Within DFT (r2SCAN), intermetallic Mg3Zn2Ga (P4/mmm) is found to have a states at the Fermi level of 0.30 per eV per atom.
Within r2SCAN+rVV10, C22H25NO5S (P1) is found to have a volume of 9.1 Å³ per atom.
V2Mn (Cmcm) was studied in DFT (r2SCAN), where its formation energy equals -0.14 eV per atom.
Ba3InRhO6 (barium indium rhodium oxide) (R-3c) was studied in DFT (r2SCAN), where its bulk over shear modulus equals 2.15, its longitudinal sound speed equals 5.10 km/s, its transverse sound speed equals 2.73 km/s, its mean sound speed equals 3.05 km/s, its Debye temperature equals 362 K and its minimum lattice thermal conductivity equals 0.94 W/(m K).
Ba2GaAsP (Pmmn) was studied in r2SCAN+rVV10, where its resistivity times mean free path along worst axis equals 134 ×10⁻¹⁶ Ω m².
Within r2SCAN+U, SmNiO3 (Pnma) is found to have a nearest neighbours (Ni–O) of 1.94 Å and a nearest neighbours (Sm–O) of 2.32 Å.
Within DFT (r2SCAN), CaPaV2O8 (calcium protactinium vanadium oxide) (I-4m2) is found to have a theoretical whole band gap of the insulating spin of 3.65 eV.
RbZn2SbH2 (Cmcm) was studied in DFT (r2SCAN), where its distance to the next valence band equals 0.11 eV.